DFT results

formula; system; functional; remark; result
O-covered Ag(100) at a coverage of 24.1 O atoms/nm², starting from the clean surface; reaction 1/2 O2(g) → O(surface), 1.33 nm² cell; r2SCAN+rVV10; "this method missed its lab check; a rebuilt layer, which a real surface needn't reach; the slab may be too thin"; "average ΔE of reaction over the coverage range from zero to the present coverage -0.49 eV; ΔEr averaged over the coverage interval starting at 18.1 nm⁻² and ending at this coverage -0.30 eV"
OH/H-terminated GaN(10-10) (OH on every top Ga, H on every top N) with 2.0 OH nm⁻² exchanged for Br; reaction OH(surface) + HBr(g) → Br(surface) + H2O(g), 0.99 nm² cell; RPBE//r2SCAN+rVV10; not checked against measurements; "average ΔE of reaction over the coverage range from zero to the present coverage -0.50 eV; ΔEr averaged over the coverage interval starting at 1.0 nm⁻² and ending at this coverage -0.46 eV"
initially bare α-Al2O3(1-102), after replacing 0.8 O per nm² by S; reaction O(surface) + 1/2 S2(g) → S(surface) + 1/2 O2(g), 1.22 nm² cell; rev-vdW-DF2//r2SCAN+rVV10; not checked against measurements; average ΔE of reaction over the coverage range from zero to the present coverage 2.27 eV
initially bare Rh(100), after adsorbing 13.9 Cl per nm²; reaction Cl(g) → Cl(surface), 1.15 nm² cell; rev-vdW-DF2//r2SCAN+rVV10; "r2SCAN+rVV10 missed its lab check; a rebuilt layer, which a real surface needn't reach; r2SCAN+rVV10's magnetism here may be an artefact"; average ΔE of reaction over the coverage range from zero to the present coverage -2.85 eV